Formula, Case, Functional, E_mix (reference: GeP and SiP sheets of the same type) [meV per atom]
Si2GeP3, 2D sheet, PET-OMAD-S (machine-learned potential), 5.746